{"formula": "a-InGaZnO4", "case": "Ga atom (bonded to 4 O; 2.82 Å from the defect) at interstitial H (charge +1; as a hydroxyl; nearest metals Ga at 2.4 Å, Ga at 2.7 Å, Zn at 2.7 Å, Ga at 2.8 Å and Ga at 3.2 Å)", "xc": "DFT (r2SCAN)", "remark": "not checked against measurements; a learned potential made the glass; includes a lasting rearrangement of the glass; without the cell's charged background, about 0.2 eV higher per unit of positive charge; with the core hole its sign may differ", "initial-state Ga 1s binding energy relative to the average for gallium in the defect-free film [eV]": 0.47, "initial-state gallium 1s core-electron binding energy minus that of the same atom without the defect [eV]": 0.11}